{"formula": "AlN", "case": "O dopant on a N site adjacent to a C dopant on a N site, charge +1, spin 1/2, about C1 symmetry, nucleus: Al with 2 N at 1.86 to 1.87 Å, 1 C at 1.91 Å and 1 O at 1.96 Å, 1.91 Å from the atom with the most spin", "xc": "hybrid DFT (HSE06)", "²⁷Al CQ [MHz]": 16.0, "η": 0.47, "local spin population from Voronoi analysis [electrons]": 0.003, "atomic s spin population ρs (PAW sphere) [electrons]": -0.004, "p-projected spin magnetization within the atom's PAW sphere [electrons]": -0.004, "Nd↑ − Nd↓ in the atom's PAW sphere [electrons]": 0.004}
{"formula": "theta-Al2O3", "case": "F dopant on an O site adjacent to a F dopant on an O site, charge -1, spin 1/2, on the O site with 3 Al at a mean 1.83 Å and the O site with 3 Al at a mean 1.79 Å, about C1 symmetry, nucleus: Al with 3 O at 1.79 to 1.85 Å and 1 Al at 2.46 Å, 2.46 Å from the atom with the most spin", "xc": "hybrid DFT (HSE06)", "²⁷Al CQ [MHz]": 12.9, "η": 0.77, "local spin population from Voronoi analysis [electrons]": 0.158, "atomic s spin population ρs (PAW sphere) [electrons]": 0.028, "p-projected spin magnetization within the atom's PAW sphere [electrons]": 0.033, "Nd↑ − Nd↓ in the atom's PAW sphere [electrons]": 0.013}
{"formula": "GaN", "case": "F in an interstitial position adjacent to an Al dopant on a Ga site, charge 0, spin 1/2, about Cs symmetry, nucleus: Al with 1 F at 1.72 Å and 3 N at 1.87 to 1.88 Å, part of the defect, 3.11 Å from the atom with the most spin", "xc": "r2SCAN on HSE06 geometries", "remark": "this charge is never the stable one", "²⁷Al CQ [MHz]": 17.2, "local spin population from Voronoi analysis [electrons]": -0.001}